First-principles data

Q: What does HSE give for the (100) facet of tetragonal CrV₈ (I4/mmm) (17.7 Å film) (remark: doubtful: it includes the strain energy of another functional's geometry)?
A: The surface energy is 2.45 J/m².

Task: estimate the HSE result for the (100) surface of Cd4SSe2Te (I-42m) (12.2 Å film) (remark: doubtful: the cell's symmetry or starting geometry may have kept it from a lower structure).
Answer: surface energy 0.67 J/m²

Q: What does MACE-MPA-0 (machine-learned potential) give for the (100) facet of orthorhombic NbSbZr (Pnma) (11.0 Å film)?
A: The surface energy is 1.85 J/m².

Q: What does PET-OMAD-S (machine-learned potential) give for the (001) facet of tetragonal BLaNRh (P4/nmm) (14.9 Å film)?
A: The surface energy is 0.63 J/m².

Task: estimate the r²SCAN result for the (010) facet of orthorhombic BiBrMnSe₂ (Pnma) (8.0 Å film) (remark: not the ground state).
Answer: surface energy 0.34 J/m²

Q: What does HSE give for the (101̄0) facet of trigonal Br₂ClCs₃ (P3̄m1) (13.0 Å film)?
A: The surface energy is 0.24 J/m².

Q: What does GGA-PBEsol give for the (11-20) surface of CoOsF6 (R-3) (13.0 Å film)?
A: The surface energy is 0.91 J/m².

Q: What does HSE give for the (010) facet of orthorhombic AlAs₃In₅Sb₃ (Amm2) (8.6 Å film) (remark: doubtful: it includes the strain energy of another functional's geometry)?
A: The surface energy is 0.34 J/m².